DFT results

| compound | symmetry | theory | remark | ΔHf [eV per atom] | measured |
|---|---|---|---|---|---|
| H2NiO2 | P3m1 | rev-vdW-DF2 | not the ground state | -0.67 | H2NiO2 (P-3m1): formation enthalpy -529.7 kJ/mol (298 K) |
| SnMoS4 (tin molybdenum sulfide) | No. 10 | PET-MAD-S 1.6 (machine-learned potential) | doubtful: it includes the strain energy of another functional's geometry | -0.55 | - |
| CrHfCN | No. 123 | MACE-MPA-0 (machine-learned potential) | - | -0.81 | - |
| ScIn3C3 (scandium indium carbide) | No. 194 | DFT (PBE) | - | 0.53 | - |
| K2SnF6 (potassium tin fluoride) | No. 164 | DFT (PBEsol) | - | -2.75 | - |
| TiSnAs2Te2 | No. 44 | DFT (PBE) | - | -0.25 | - |
| ZnTlGaO4 (zinc thallium gallium oxide) | No. 160 | PW91 | - | -1.43 | - |
| In4PN3 | P-43m | PET-MAD-S 1.6 (machine-learned potential) | - | -0.06 | - |
| ZrGeO4 | No. 125 | MACE-MPA-0 (machine-learned potential) | - | -2.64 | - |
| Sr2LuNbO6 | P4/mmm | DFT (LDA) | - | -3.44 | - |
| CaF2 (calcium fluoride) | No. 26 | DFT (r2SCAN) | doubtful: it includes the strain energy of another functional's geometry | -4.05 | CaF2 (fluorite, Fm-3m): formation enthalpy -1228 kJ/mol (298.15 K) |
| K2InGaCl6 (potassium indium gallium chloride) | No. 225 | DFT (PBEsol) | - | -1.41 | - |